Computed values

| compound | space group | system | functional | remark | result |
|---|---|---|---|---|---|
| In-doped wurtzite GaN with In on 16.7% of cation sites | - | (0001) film at -3% biaxial strain, one quasi-random Ga40In8N48 cell, single domain | LDA | the same calculation in r2SCAN+rVV10 missed its lab check | effective piezoelectric coefficient d<sub>33</sub>,f of a clamped film along the film normal 1.34 pm/V |
| gaseous Ni(CO)4⁻ | - | doublet, anion of: tetracarbonylnickel | ωB97X-D3(BJ) | the ion is at best metastable | charge on the Ni atom from Hirshfeld population analysis (HPA) -0.15 e; min. signed Hirshfeld charge on one CO ligand -0.33 e; highest q<sub>Hirshfeld</sub> among the carbonyl ligands -0.17 e; Hirshfeld spin population on the Ni atom 0.04; lowest integrated Hirshfeld spin density on a single carbonyl ligand 0.14; maximum Hirshfeld spin on an individual carbonyl ligand 0.52 |
| gaseous Ni(CO)2(thf) | - | name: dicarbonyl(tetrahydrofuran)nickel | binary-encounter-Bethe (BEB) theory on Hartree-Fock orbitals with an ωB97M-V threshold | not checked against measurements; its ionization threshold is unsure; Hartree-Fock's electronic state may differ from DFT's | σ<sub>ion</sub> (total, electron impact, 50 eV) 16.5 Å²; σ<sub>ion</sub> (total, electron impact, 70 eV) 18.6 Å²; σ<sub>ion</sub> (total, electron impact, 100 eV) 19.2 Å²; σ<sub>ion</sub> (total, electron impact, 200 eV) 16.7 Å²; σ<sub>ion</sub> (total, electron impact, 500 eV) 10.7 Å²; σ<sub>ion</sub> (total, electron impact, 1000 eV) 6.77 Å² |
| amorphous indium-gallium oxide (3:1 In:Ga) | - | In atom (with a share of the trapped electrons; neighbours O at 2.04, 2.11 and 2.16 Å; nearest metal In at 2.84 Å; 3.18 Å from the defect) at interstitial H (charge -1; as a hydroxyl; nearest metals In at 2.6 Å, In at 2.6 Å, In at 2.7 Å, Ga at 2.8 Å and Ga at 2.9 Å) | r²SCAN ΔSCF | not checked against measurements; a learned potential made the glass; it may ionize in a larger cell; metals trap two of the electrons, and in HSE06 such forms are almost never as stable as charge +1; without the cell's charged background, about 0.2 eV higher per unit of positive charge | indium 3d core-level binding energy minus its mean value in the film without defects -0.54 eV |
| Hf(HCl)(NH<sub>2</sub>)Cl<sub>3</sub> adsorbed on the Hf/N-terminated HfN(100) surface | - | - | optB88-vdW//rev-vdW-DF2 | the same calculation in rev-vdW-DF2 missed its lab check; the program warned about an electronic state; some starts fell apart, so it may be short-lived | formation energy w.r.t. Hf(s) + HCl(g) + NH<sub>3</sub>(g) + H<sub>2</sub>(g) -10.02 eV |
| interstitial hydrogen in amorphous indium zinc oxide (In:Zn = 1:3) | - | mean over sites | DD-PBE0 + transition-state theory with r²SCAN prefactors | a learned potential made the glass; not checked against measurements; only 7 of 28 sites gave a value; in r2SCAN it would probably ionise first at some sites; a larger cell would probably lower r2SCAN's barrier at most sites | log10 rate constant (s⁻¹) at 100 °C for transfer of H from metal to oxygen forming OH, lowest-barrier path, charge state -1 0.2; log10 rate constant (s⁻¹) at 250 °C for transfer of H from metal to oxygen forming OH, lowest-barrier path, charge state -1 3.9; log10 rate constant (s⁻¹) at 400 °C for transfer of H from metal to oxygen forming OH, lowest-barrier path, charge state -1 6.0 |
| HfO2/SiO2 on Si(001) (model 2) | - | Si dangling bond (backed by three Si) (charge -1; 0.3 Å into the Si from the Si/SiO2 interface at the channel's lower face; nearest its centre are Si at 0.0 Å, Si at 2.4 Å and Si at 2.4 Å) in a stack | PBEsol on HSE06 geometries | atoms' shifts narrowly missed their lab check; one small model of the interface | defect-induced initial-state Si 2p CLS of a single atom at 0.0 Å from the centre of the defect -0.97 eV; defect-induced Si 2p core-level binding energy shift (initial-state approximation, single atom at 2.4 Å from the defect centre, lower-valued of 2 groups there) -0.55 eV; change in Si 2p binding energy on introducing the defect (initial-state model, 2-atom average for the higher-valued of 2 kinds of site 2.4 Å from the defect centre) -0.44 eV; defect-induced initial-state O 1s CLS of a single atom at 3.3 Å from the centre of the defect -0.48 eV; defect-induced initial-state O 1s CLS of a single atom at 3.4 Å from the centre of the defect -0.32 eV; defect-induced initial-state Si 2p CLS of a single atom at 3.7 Å from the centre of the defect -0.38 eV |
| HgSr | Pm-3m | - | PBEsol + Boltzmann transport with electron-phonon scattering | the same calculation in r2SCAN missed its lab check on Hall coefficients for a constant mean free path | low-field ordinary Hall constant at 295 K (positive if hole-like) 0.303 ×10⁻¹⁰ m³/C; Hall mobility limited by electron-phonon scattering at T = 295 K 1.7 cm²/(V s) |